Simulation summary

| Crystal | Symmetry | Theory | Result |
|---|---|---|---|
| Hf4ZrC4 | I4/m | DFT-r2SCAN | spectral bandwidth of optical hyperbolicity 0.00 eV; chroma 7; CIELAB lightness 74.2; a* value -1; color coordinate b* 7; plasma energy (minimum over polarisation directions) 3.33 eV |
| Tb2Os2Al | Immm | DFT-r2SCAN | spectral bandwidth of optical hyperbolicity 0.00 eV; chroma 5; CIELAB lightness 74.9; a* value 5; color coordinate b* 1; plasma energy (minimum over polarisation directions) 2.15 eV |
| Zr8C5 | R-3m | DFT-r2SCAN | spectral bandwidth of optical hyperbolicity 0.00 eV; chroma 6; CIELAB lightness 70; a* value 4; color coordinate b* 4; plasma energy (minimum over polarisation directions) 2.00 eV |
| cobalt distannide | I4/mcm | DFT-r2SCAN | spectral bandwidth of optical hyperbolicity 0.00 eV; chroma 3; CIELAB lightness 77; a* value 2; color coordinate b* -1; plasma energy (minimum over polarisation directions) 3.73 eV |
| orthorhombic TiNiSi | Pnma | DFT-r2SCAN | spectral bandwidth of optical hyperbolicity 0.00 eV; chroma 2; CIELAB lightness 78; a* value -1; color coordinate b* 2; integrated solar absorptance A_sol of an optically flat surface 44 % |
| SmPdGa3 | I-4m2 | DFT-r2SCAN | spectral bandwidth of optical hyperbolicity 0.00 eV; chroma 4; CIELAB lightness 74; a* value 2; color coordinate b* -3; plasma energy (minimum over polarisation directions) 4.91 eV |
| V2GaC | P63/mmc | DFT-r2SCAN | spectral bandwidth of optical hyperbolicity 0.00 eV; chroma 2; CIELAB lightness 76; a* value -2; color coordinate b* -1; plasma energy (minimum over polarisation directions) 2.77 eV |
| ZrTa2N | P4/nmm | DFT-r2SCAN | spectral bandwidth of optical hyperbolicity 0.00 eV; chroma 4; CIELAB lightness 78; a* value 2; color coordinate b* 3; plasma energy (minimum over polarisation directions) 3.85 eV |
| Y3Al | P6_3/mmc | DFT-r2SCAN | spectral bandwidth of optical hyperbolicity 0.00 eV; chroma 3; CIELAB lightness 76.2; a* value 0.00; color coordinate b* 3; plasma energy (minimum over polarisation directions) 2.41 eV |
| KBaGa | P-3m1 | DFT-r2SCAN | spectral bandwidth of optical hyperbolicity 0.00 eV; chroma 8; CIELAB lightness 73; a* value 1; color coordinate b* 8; plasma energy (minimum over polarisation directions) 1.64 eV |
| Ba4GaO | P2_1/m | DFT-r2SCAN | spectral bandwidth of optical hyperbolicity 0.00 eV; chroma 6; CIELAB lightness 72; a* value 1; color coordinate b* 6; plasma energy (minimum over polarisation directions) 1.31 eV |
| ordered Hf0.2Ti0.8Te2 | P-3m1 | r²SCAN+rVV10 | spectral bandwidth of optical hyperbolicity 0.00 eV; chroma 3; CIELAB lightness 66; a* value 2; color coordinate b* -2; plasma energy (minimum over polarisation directions) 1.68 eV |